Simulation summary

(2 1 0) Ta<sub>3</sub>B<sub>2</sub> surface in P4/mbm, no. 127; r2SCAN; surface energy γ 3.57 J/m^2
AuSeO3 in P-1; HSE06; net spin moment 0.00 μB/atom
PtCd<sub>8</sub>Ag<sub>16</sub>Si<sub>7</sub>O<sub>32</sub> in P1, no. 1; r2SCAN; formation energy from the elements -1.32 eV per atom
Ni2TiSi in P63/mmc, (0001) surface; the study of a molecule's splitting in DFT (r2SCAN, on a path from the gas that only a learned potential relaxed) (remark: on the Ti side of (0001)); kinetic barrier to dissociative adsorption of H<sub>2</sub>S gas with the r2SCAN meta-GGA 0.00 eV
zinc-blende gallium arsenide, lithium atom occupying a gallium lattice site (Li<sub>Ga</sub>); the study of a defect in DD-RSH-CAM (with r2SCAN's lattice and size correction); DD-RSH-CAM energy separation between the deepest defect level and the nearer of the VBM and CBM 0.52 eV
W<sub>8</sub>Sc<sub>7</sub>CoSr<sub>16</sub>O<sub>48</sub> in P1, no. 1; r2SCAN+U; net spin moment 0.03 μB/atom
calcium chromate (CaCrO<sub>4</sub>) in I4<sub>1</sub>/a, no. 88; r2SCAN; electron polaron level depth (E<sub>CBM</sub> − ε<sub>pol</sub>) 1.35 eV; self-trapping energy E<sub>ST</sub> for electrons 0.53 eV
MoZrO<sub>4</sub> in I4<sub>1</sub>/amd, no. 141; HSEsol; net spin moment 0.00 μB/atom
Co<sub>4</sub>ZrSc<sub>5</sub> in P4/mmm, no. 123; r2SCAN; minimum anti-site pair energy -0.26 eV
NbTiBiO<sub>6</sub> in Pna2<sub>1</sub>, no. 33; r2SCAN; shear modulus μ 78 GPa; elastic modulus (E) 197 GPa
Hf<sub>8</sub>C<sub>4</sub>N in R-3m, no. 166, Ca as a dilute alloying solute; r2SCAN; solution energy of Ca relative to its pure element 1.82 eV; solution enthalpy ΔH<sub>sol</sub> of Ca at the solid solubility limit 1.82 eV; misfit volume of Ca 6.7 Å^3
MgNbN2 in P63/mmc, (10-13) surface; r2SCAN; electron work function 3.58 eV